[hybrid DFT (HSE06)] monoclinic ZrO2 (space group P21/c), Cl on O's site next to interstitial H, charge -1, spin 1/2, on the O site with 3 Zr at a mean 2.09 Å, about C1 symmetry, nucleus: Zr with 6 O at 2.04 to 2.38 Å, 1 H at 2.11 Å and 1 Cl at 2.73 Å, 3.56 Å from the atom with the most spin (remark: hardly checked against measurements for such a metal; much of the isotropic part may be the PAW potential's error; the isotropic part is numerically unsure by about 3 MHz; the orbital term is left out, and may be large; the isotropic part lacks core polarization): smallest-magnitude principal value of the ⁹¹Zr hyperfine tensor = 3.30 MHz, intermediate-magnitude principal value of the ⁹¹Zr hyperfine tensor = 4.45 MHz, ⁹¹Zr principal hyperfine coupling constant of largest magnitude = 5.69 MHz
[RPBE] Ar grain-boundary diffusion in the Σ = 11 (113)[1-10] symmetric tilt GB of FCC Rh (remark: the same calculation in r2SCAN missed its lab check): ΔE_sub of Ar relative to the most stable Ar state there = 0.33 eV, energy of the Ar_Rh–V_Rh pair relative to the most stable Ar state there = 0.00 eV
[r2SCAN+rVV10] hydroxylated m-HfO₂(-111) surface with 2.3 nm⁻² terminal and 2.3 nm⁻² bridging OH, reaction O-TaCl4* + H2O → O-TaCl3(OH)* + HCl (co-reactant's ligand exchange; following O-H* + TaCl5 → O-TaCl4* + HCl; the grafted Ta is bonded to two O of the surface), simulation cell of area 1.31 nm² (remark: includes a rearrangement of the surface; the reference surface relaxed to a lower form; the surface rearranged as it relaxed): zero-point energy correction to the adsorption energy before reaction = 0.11 eV
[r2SCAN+rVV10] a 5-atom Re cluster on monolayer WS2, unreacted with the surface (remark: this method missed its lab check): E(heaped or upright) − E(flat-lying) = -2.24 eV
[hybrid DFT (HSE06)] 4H-silicon carbide, defect pair of a scandium-on-silicon substitution and a vacant carbon site, ground-state structure at each charge state q (remark: not checked against measurements): defect relaxation volume in charge state +1 at EF = E_VBM = 5.0 Å^3, Ω_rel for q = +1 with EF at the conduction-band minimum = 5.4 Å^3, change in formation energy per unit tensile biaxial strain in the (001) plane for charge state +1 with the Fermi level at the valence band maximum = -208 meV/%, strain sensitivity of the defect formation energy under [100] uniaxial tensile stress, signed minimum over orientations (q = +1, Fermi level at VBM) = -98 meV/%, maximum strain derivative of the defect formation energy over orientations, uniaxial tension along [100], charge state +1, Fermi level at the VBM = -51 meV/%
[r2SCAN with semicore states] amorphous gallium-zinc oxide (2:1 Ga:Zn), O atom (bonded to 3 Ga at 1.87 to 1.89 Å), undefected host, quenched structure no. 6 (remark: such values missed their lab check; a learned potential made the glass): electric quadrupole coupling constant C_Q of the O-17 nucleus = 5.70 MHz
[DD-PBE0 on HSE06 geometries] wurtzite aluminum nitride, defect pair of a calcium-on-aluminum substitution and a gallium-on-aluminum substitution, charge +1, spin 1, about C1 symmetry, nucleus: Al with 4 N at 1.86 to 1.91 Å, 5.27 Å from the atom with the most spin: e²qQ/h of ²⁷Al = 6.57 MHz, N↑ − N↓ in the atom's Voronoi cell = -0.004 electrons
[LAK on r2SCAN geometries] Ga₂O₃ (amorphous), H atom (neighbours Ga at 1.52 Å (which has 4 O); nearest O at 2.35 and 2.52 Å) at an O vacancy with one H 2.5 Å away (charge 0; as H on metal; the missing O was bonded to 3 Ga; the metals nearest to the vacant site are Ga at 1.8 Å, Ga at 1.8 Å, Ga at 2.5 Å, Ga at 3.1 Å and Ga at 3.4 Å) (remark: not checked against measurements; a learned potential made the glass; this form is never the stable one in HSE06): isotropic hyperfine coupling a_iso(¹H) = 31.4 MHz, principal ¹H hyperfine coupling constant of least magnitude = 29.2 MHz, middle eigenvalue of the ¹H hyperfine matrix (ordered by magnitude) = 30.1 MHz, ¹H hyperfine coupling tensor principal component (largest in magnitude) = 34.8 MHz
[HSE06 (partly with r2SCAN force constants) + T-matrix and Boltzmann transport] zinc-blende Ge₀.₅Si₀.₅ (space group F-43m, cubic), rhodium-on-silicon substitution, ordered cell, neutral defect with 1 unpaired spin (remark: the same calculation in r2SCAN missed its lab check; leaves out scattering by the defect's spin or reorientation; rough, as it's largely extrapolated to long waves; rough, as its electronic state depends on the k-points; the real, disordered material conducts heat much less well): lattice thermal conductivity (LTC) with 1 × 10^21 defects/cm^3 at T = 300 K = 6.66 W/(m·K)
[r2SCAN with semicore states] amorphous indium-gallium oxide (2:1 In:Ga), In atom (bonded to 6 O at 2.08 to 2.42 Å), undefected host, quenched structure no. 8 (remark: such values missed their lab check, which had only other elements; a learned potential made the glass): quadrupole coupling constant C_Q of ¹¹⁵In = 330 MHz
[rev-vdW-DF2 with HSE06 band edges] cubic strontium titanate, cerium-on-titanium substitution, chemical potentials referenced to the elemental phases (remark: not checked against measurements): defect formation energy at mid-gap = 1.83 eV, energetically most favorable charge state, Fermi level halfway between VBM and CBM = 0.00 e
[RPBE//r2SCAN+rVV10] initially bare Au(111), after adsorbing 10.3 O per nm², removal of one surface atom as Au(g), 0.87 nm² cell (remark: not checked against measurements; a rebuilt layer, which a real surface needn't reach; an upper bound): lowest-energy removal cost among the sites examined, any ligands taken off the surface = 2.58 eV
[LAK ΔSCF on r2SCAN geometries] amorphous In-Ga-Zn oxide (In:Ga:Zn = 5:1:3), O atom (neighbours Zn at 1.98 Å (which has 5 O), In at 2.13 Å (6 O), In at 2.20 Å (4 O), In at 2.23 Å (6 O); 3.9 Å from the defect) at an O vacancy holding one H (charge -1; as H on metal; the missing O was bonded to 4 In; nearest metals In at 1.8 Å, In at 1.9 Å, In at 2.1 Å, In at 2.8 Å and Ga at 3.7 Å) (remark: not checked against measurements; a learned potential made the glass; it may ionize in a larger cell; metals trap two of the electrons, and in HSE06 such forms are almost never as stable as charge +1; without the cell's charged background, about 0.2 eV higher per unit of positive charge): ΔBE(O 1s) relative to the O mean in the defect-free film = -0.40 eV
[r2SCAN+rVV10] P21/c Hf₀.₅Zr₀.₅O₂ co-doped with 6.25% Sc on the cation sublattice and 3.12% H on the anion sublattice, zero stress, one Hf₁₅Zr₁₅Sc₂O₆₂H₂ special quasirandom structure (SQS): unit-cell angle β = 99.4 degrees, cell volume divided by the number of cation sites = 34.59 Å^3
[DFT (r2SCAN)] B substituted at the Ti position in non-crystalline Ti₃₈B₂₅N₃₇, mean of the per-site values (remark: not checked against measurements; a learned potential made the glass; some hops don't start from their lowest state; some hops differ from the host atom's; sites were chosen for an easy hop of the host's atom): impurity–vacancy binding energy with a neighboring V_Ti (positive values mean attraction) = 0.37 eV, relative activation energy for vacancy hopping vs Ti (barrier difference less binding) = -0.48 eV
[DFT (r2SCAN)] amorphous mixed oxide of indium, gallium and zinc in the atomic proportions 3:2:1, O atom (bonded to 2 In, 1 Ga and 1 Zn; 3.53 Å from the defect) at interstitial H (charge +1; as a hydroxyl; nearest metals Ga at 2.4 Å, In at 2.6 Å, Ga at 2.7 Å, Ga at 2.7 Å and In at 3.2 Å) (remark: not checked against measurements; a learned potential made the glass; without the cell's charged background, about 0.2 eV higher per unit of positive charge; with the core hole its sign may differ): initial-state oxygen 1s core-electron binding energy minus its mean value in the film without defects = 0.29 eV, defect-induced initial-state shift in the O 1s binding energy of the same atom = 0.17 eV
[ωB97M-V//ωB97X-D3(BJ)] gas-phase reaction HfCl₄ + PH₃ → Hf(PH₂)Cl₃ + HCl: quantum tunnelling correction factor at 100 °C from the Eckart model for the highest transition state = 1.2, quantum tunnelling correction factor at 200 °C from the Eckart model for the highest transition state = 1.1, quantum tunnelling correction factor at 300 °C from the Eckart model for the highest transition state = 1.1, quantum tunnelling correction factor at 400 °C from the Eckart model for the highest transition state = 1.1
[DFT (PBEsol)] a-InGaZnO₄ surface at a coverage of 6.9 OH/nm², band of the antisymmetric C-H stretch of CH3 bonded to Al (2 modes per cell) at the reacting site before the step O-AlMe(OiPr)* + H2O → O-Al(OH)(OiPr)* + CH4 (earlier: AlMe2(OiPr) monomer binds at O-H and loses Me as CH4), simulation cell of 1.2 nm² (remark: not checked against measurements; one small patch, and a learned potential made the glass; rough, from few k-points): in-plane infrared intensity Ix + Iy per cell = 25 km/mol
[PBEsol + harmonic transition-state theory on rescaled RPBE geometries and vibrations] Co (space group P63/mmc), F migration by the interstitial mechanism, ferromagnetic, under 1 bar of F2, as if the solution stayed dilute and no compound formed (remark: not checked against measurements): log10 P (permeability in atoms/m/s, T = 100 °C) = -14.6, log10 P (permeability in atoms/m/s, T = 400 °C) = 0.0, log10 P (permeability in atoms/m/s, T = 800 °C) = 6.9
[r2SCAN+rVV10] a 5-atom Al cluster on bare rutile TiO2(110), lowest heaped or upright form (remark: the lowest form lies wholly beneath the top layer; depends on the slab's thickness): smallest Al-Al separation within the cluster = 2.72 angstrom, distance to the nearest surface O atom = 1.81 angstrom, net Bader charge of the cluster = 6.90 e, Σm_Hirshfeld over the cluster atoms (spin only) = 0.6 Bohr magnetons, adhesion energy of the cluster to the support, without cluster relaxation energy (positive = attractive) = 11.14 eV
[LAK on r2SCAN geometries] amorphous gallium-zinc oxide (5:1 Ga:Zn), O atom (bonded to 3 Ga; 2.34 Å from the defect) at an O vacancy (charge +2; the missing O was bonded to 3 Ga; nearest metals Ga at 2.2 Å, Ga at 2.4 Å, Ga at 2.5 Å, Ga at 2.5 Å and Ga at 2.8 Å) (remark: such values missed their lab check; a learned potential made the glass; includes a lasting rearrangement of the glass): electric quadrupole coupling constant C_Q of the O-17 nucleus = 5.99 MHz
[r2SCAN+rVV10] free-standing HfO₂ slab (parent phase: monoclinic P21/c, orientation: (001), cation layers: 6), 2×1 cell with bare faces: 1 Ca substituted for Hf, 1 V_O, 53 Å² cell, dopant layer = 2nd cation layer from the surface (remark: not checked against measurements; includes a lasting rearrangement of the host; includes a move of the O vacancy to the surface): mean Ca ECoN = 5.7, average bond length d_avg at the Ca site = 2.339 angstrom, average Bader charge of Ca = 1.60 e, shortest Ca–vacancy distance d(Ca–V_O) = 3.57 angstrom, average bond vector change in regions remote from the dopants = 0.09 angstrom
[DFT (PBEsol)] clean Ru(0001), band of the C-O stretch of CO bonded to Ni and Ru (2 modes per cell) at the reacting site after the step Ni(CO)4 → Ni(CO)3* + CO*, simulation cell of 1.0 nm² (remark: such values missed their lab check in r2SCAN+rVV10; the product may have lower forms): harmonic vibrational frequency (intensity-weighted average) = 1873 1/cm
[LC-ωPBE-D3(BJ)/SMD//B3LYP-D4] H₃PO₄-mediated Zr–O bond scission in the ZrO₂ model cluster Zr(OH)₃-OZr(OH)₃ in water, extra explicit waters: 3, etchant: 1 M, path: new group binds to the metal first (remark: this method missed its lab check; the change with temperature is unreliable; the metal has fewer neighbors than in many solids, so may react far more easily than its film; the metal may hold too few waters; ωB97M-V's barriers on metals are below measured ones; forms with a further bridge, which can be much lower, were left out): log10 of the Eyring rate constant per bond (s⁻¹) at 80 °C and 1 M etchant = 4.7, log10 of the Eyring rate constant per bond (s⁻¹) at 160 °C and 1 M etchant = 6.3
[HSE06 on r2SCAN geometries] amorphous gallium-zinc oxide (1:2 Ga:Zn), Ga atom (bonded to 5 O; 3.61 Å from the defect) at interstitial H (charge -1; as a hydroxyl; nearest metals Zn at 2.4 Å, Zn at 2.6 Å, Zn at 2.6 Å, Zn at 2.6 Å and Zn at 2.7 Å) (remark: such values missed their lab check; a learned potential made the glass; metals trap two of the electrons, and in HSE06 such forms are almost never as stable as charge +1; includes a lasting rearrangement of the glass): ⁷¹Ga quadrupolar coupling constant C_Q = -7.9 MHz
[rev-vdW-DF2] antiparallel bilayer of Sb2Te3 sliding from AbCaB CbAcB to AbCaB AcBaC stacking, site letters run upward through the stack, cations lowercase and anions uppercase (remark: the same calculation in r2SCAN+rVV10 missed its lab check; sensitive to the choice of valence shells): shear domain wall width (Frenkel-Kontorova model) = 3.07 nm
[HSE06-D3(BJ)//r2SCAN+rVV10] clean InAs(111)B-(2×2) surface, reaction AsH3(g) → AsH2* + H* (dissociative adsorption) at two atoms of one trimer (bare As and bare As), surface supercell of 1.92 nm² (remark: not checked against measurements; other bonds change too): energy change on going from the separated reactants to the product = 1.00 eV
[rev-vdW-DF2//r2SCAN+rVV10] amorphous SiO₂ with a surface OH concentration of 4.1 × 10¹⁴ cm⁻², etch step (*O)2SiF2 + HCl(g) + NH3(g) → (*O)SiClF2 + *OH + NH3(g) (HCl breaking the Si-O back bond, with NH3 as the proton's relay; once the site has reacted with 1 HF), at the Si atom initially bonded to two F (1.57, 1.58 Å) and two O (1.60, 1.61 Å), 1.61 Å bond cleaved, 1.45 nm² surface cell (remark: r2SCAN+rVV10 missed its lab check on barriers; a higher saddle may lie on the way; a proton is already shared or passed in the adsorbed state; one patch of a glass that a learned potential made; one site of one small amorphous model; the saddle covers only a later part of the step; the surface is metastable, as it has a lower form): activation barrier relative to the adsorbed reactants = 1.35 eV, overall Ea (max. rise from any state to a later one, incl. desorption) = 1.93 eV
[PBEsol on rescaled r2SCAN geometries] rhodium aluminide (RhAl) (space group Pm-3m, cubic), bound Br–vacancy pair, with the vacancy on the Al site,, Br with 8 Rh and 6 Al neighbors (remark: not checked against measurements; the small cell strains the interstitial, raising its energy): binding energy Eb between the vacancy and the Br interstitial (zero-point vibrations omitted, positive if binding is favourable) = 5.99 eV, Eb(Br–vacancy) for interstitial Br (positive = bound, incl. r²SCAN ZPE) = 6.01 eV
[hybrid DFT (HSE06)] diamond cubic silicon (space group Fd-3m, cubic), defect pair of a substitutional indium impurity and an interstitial nickel atom, charge 0, spin 1/2, about Cs symmetry, nucleus: Si with 3 Si at 2.33 to 2.35 Å, 1 Ni at 2.35 Å and 1 In at 2.68 Å, 2.35 Å from the atom with the most spin, mean of 2 alike (remark: the isotropic part lacks core polarization): ²⁹Si principal hyperfine coupling constant (smallest in magnitude) = 4.61 MHz, intermediate-magnitude principal value of the ²⁹Si hyperfine tensor = 7.43 MHz, largest-magnitude principal value of the ²⁹Si hyperfine tensor = -29.3 MHz
[DD-PBE0 on HSE06 geometries] MgO (space group Fm-3m), Rh on Mg's site, charge +2, spin 1/2, about D4h symmetry, nucleus: O with 1 Rh at 2.04 Å and 5 Mg at 2.13 to 2.22 Å, 2.04 Å from the atom with the most spin, mean of 2 alike: ¹⁷O isotropic hyperfine coupling constant = -0.43 MHz, anisotropic part b of the ¹⁷O hyperfine interaction (A∥ = a_iso + 2b) = 1.23 MHz, ¹⁷O CQ = -6.11 MHz, N↑ − N↓ in the atom's Voronoi cell = -0.013 electrons
[transition-state theory on r2SCAN on r2SCAN+rVV10 geometries] amorphous phase of GeS₂, one Kr atom (remark: not checked against measurements; a learned potential made the glass; uncertain by an order of magnitude or more; a real film may be far more permeable; in some cells what the saddle joins is unconfirmed, or the barrier is only a lower bound for its path): dilute-gas permeability at 25 °C (log10 of the value in mol/(m s Pa), median of 5 cells) = -30.4, dilute-gas permeability at 200 °C (log10 of the value in mol/(m s Pa), median of 5 cells) = -24.4, dilute-gas permeability at 400 °C (log10 of the value in mol/(m s Pa), median of 5 cells) = -21.4